Calculated properties

We ran r2SCAN+SOC on Ta2PdAl3 (P63/mmc) (remark: doubtful: it includes the strain energy of another functional's geometry) and found that its formation energy from the elements is -0.58 eV atom⁻¹. We ran mBEEF on ScZr4In (Cmmm) (remark: doubtful: it includes the strain energy of another functional's geometry) and found that its formation energy from the elements is -0.21 eV atom⁻¹. When Cs4OBr2 (I4/mmm, #139) is calculated with MACE-MPA-0 (machine-learned potential), the formation energy from the elements is -1.55 eV atom⁻¹. When BaCaY4O8 (F-43m, #216) is calculated with WC, the formation energy from the elements is -3.51 eV atom⁻¹. When ScBi2SeS3Cl (Cm) is calculated with r2SCAN (remark: doubtful: it includes the strain energy of another functional's geometry), the formation energy from the elements is -1.10 eV atom⁻¹. We ran MACE-MPA-0 (machine-learned potential) on TaTe4 (P4/mcc) and found that its formation energy from the elements is -0.31 eV atom⁻¹. We ran SCAN+rVV10 on Sn3Ge2Si (I-4m2) (remark: doubtful: it includes the strain energy of another functional's geometry) and found that its formation energy from the elements is 0.10 eV atom⁻¹. When Cs2As3 (Fmmm) is calculated with rSCAN (remark: doubtful: it includes the strain energy of another functional's geometry), the formation energy from the elements is -0.56 eV atom⁻¹. We ran SevenNet-l3i5+D3(BJ) (machine-learned potential) on LaAlSiO5 (C2/c) and found that its formation energy from the elements is -3.22 eV atom⁻¹. When Fe5Co3Pd2 (P4/mmm, #123) is calculated with HSE06 (remark: doubtful: it includes the strain energy of another functional's geometry), the formation energy from the elements is -0.34 eV atom⁻¹. We ran HSE06 on Sn3SiSeO7 (C2) (remark: doubtful: it includes the strain energy of another functional's geometry) and found that its formation energy from the elements is -1.41 eV atom⁻¹. We ran WC on In2S3 (P2_1/m, #11) (remark: doubtful: it includes the strain energy of another functional's geometry) and found that its formation energy from the elements is -0.57 eV atom⁻¹. In experiments on In2S3 (I41/amd), the formation enthalpy is -355.8 kJ/mol (298 K). We ran r2SCAN+SOC on BaPt4Al4 (I4/m) and found that its formation energy from the elements is -1.00 eV atom⁻¹. When Sc4HfN4 (R-3m, #166) is calculated with HSE06 (remark: doubtful: it includes the strain energy of another functional's geometry), the formation energy from the elements is -1.82 eV atom⁻¹. When SnPb5SeTe3S2 (Pm) is calculated with r2SCAN, the formation energy from the elements is -0.51 eV atom⁻¹. When ZrTaSi (P4/nmm) is calculated with PBEsol, the formation energy from the elements is -0.76 eV atom⁻¹.